Computed values

## tetragonal ScZrRhZn (space group P4mm)
r²SCAN results
bulk modulus K: 120 GPa